Compound, Space group, Theory, Density of states at the Fermi level [per eV per atom]
Li2CrS3, C2/c, DFT-r2SCAN, 0.24
MgNiSi, Pnma, DFT-r2SCAN, 0.36
In4SnBi4, I4/m, r2SCAN+rVV10, 0.56
Ni9Rh2Cu, P4/mmm, DFT-r2SCAN, 0.94
Sc2CoP, P21/m, DFT-r2SCAN, 0.33
Y2ScZr3N6, C2/m, DFT-r2SCAN, 0.24
TiPd2Au2, P21/m, DFT-r2SCAN, 0.59
Th4OsRhTe2, P2/m, r2SCAN+rVV10, 0.52
Nb4Mo3Cr, P4/mmm, DFT-r2SCAN, 0.72
Ni5AlSb, P4/mmm, DFT-r2SCAN, 0.33
Sr2HfNbO6, C2/m, DFT-r2SCAN, 0.27
Na3Np3PuS8, R-3m, DFT-r2SCAN, 0.46
Ba2YRhO6, Fm-3m, DFT-r2SCAN, 0.34
Zr3FeGa3Ge2, P-62m, DFT-r2SCAN, 0.53
Ca4Ag2Zn, R-3m, DFT-r2SCAN, 0.94
Y2Pt8B, Amm2, DFT-r2SCAN, 0.40